{"compound": "W substituting for Ru in amorphous Ru50Zr50", "system": "arithmetic mean over sites", "method": "r2SCAN", "remark": "not checked against measurements; a learned potential made the glass; sites were chosen for an easy hop of the host's atom", "migration barrier into a neighboring Ru vacancy [eV]": 1.29}
{"compound": "Al substituting for Ru in amorphous Ru72B28", "system": "arithmetic mean over sites", "method": "r2SCAN", "remark": "not checked against measurements; a learned potential made the glass; sites were chosen for an easy hop of the host's atom", "migration barrier into a neighboring Ru vacancy [eV]": 0.36}
{"compound": "Al on Ru's site in amorphous Ru50Zr50", "system": "mean over sites", "method": "PBEsol on r²SCAN geometries", "remark": "not checked against measurements; a learned potential made the glass; sites were chosen for an easy hop of the host's atom", "migration barrier into a neighboring Ru vacancy [eV]": 1.23}
{"compound": "Ti substituting for Ru in amorphous Ru37Ta37N26", "system": "arithmetic mean over sites", "method": "RPBE on r²SCAN geometries", "remark": "not checked against measurements; a learned potential made the glass; only 1 site gave a value; sites were chosen for an easy hop of the host's atom", "migration barrier into a neighboring Ru vacancy [eV]": 0.75}
{"compound": "Ir on Ru's site in amorphous Ru46W28N26", "system": "mean over sites", "method": "PBEsol on r²SCAN geometries", "remark": "not checked against measurements; a learned potential made the glass; some hops end in hardly any well; only 2 sites gave a value; sites were chosen for an easy hop of the host's atom", "migration barrier into a neighboring Ru vacancy [eV]": 0.82, "vacancy-assisted diffusion activation energy measured from the Ru self-diffusion value (difference of migration barriers, less the binding to the vacancy) [eV]": -0.09}
{"compound": "Ir on Ru's site in amorphous Ru37Ta37N26", "system": "mean over sites", "method": "RPBE on r²SCAN geometries", "remark": "not checked against measurements; a learned potential made the glass; only 2 sites gave a value; sites were chosen for an easy hop of the host's atom", "migration barrier into a neighboring Ru vacancy [eV]": 1.55}
{"compound": "Si substituting for Ru in amorphous Ru37Ta37N26", "system": "arithmetic mean over sites", "method": "r2SCAN", "remark": "not checked against measurements; a learned potential made the glass; only 2 sites gave a value; sites were chosen for an easy hop of the host's atom", "migration barrier into a neighboring Ru vacancy [eV]": 1.29}